First-principles data

- amorphous HfO2 with 6.7 F per nm², reaction [C4H9S]* + Ru(tmm)(CO)3 → [C4H9S]Ru(tmm)(CO)2* + CO (Ru(tmm)(CO)3 = tricarbonyl(trimethylenemethane)ruthenium) at a full inhibitor layer of butanethiol (bound by BuSH + F* → C4H9S* + HF; 4.2 per nm²), less one molecule per cell,, 1.19 nm² cell: rev-vdW-DF2//r2SCAN+rVV10 (remark: not checked against measurements; an unconfirmed saddle; one patch of a glass that a learned potential made; the slab has a lower form) transition-state energy referenced to the reactants at infinite separation 1.31 eV, surface reaction barrier starting from the adsorbed state 1.95 eV